First-principles data

crystal  case  method  mean length of its C–C bonds with the surface prior to the kick [Å]
bare diamond(100), with symmetric dimers (2×1)  recoil ejection of C from the surface, outward normal recoil of the highest atom, an C with 3 C-C surface bonds, cell area 1.01 nm², 0 K  DFT-r2SCAN  1.47